Computed values

| crystal | system | theory | remark | ΔE_vac relative to the adsorbate-free surface [eV] |
|---|---|---|---|---|
| hydroxylated bixbyite Y2O3(111), with 3.1 bridging OH per nm² | reacted EtOH (split into C2H5O (on Y) and H (on O)), coverage 0.52 per nm² | r2SCAN on r2SCAN+rVV10 geometries | other products may be lower | 0.25 |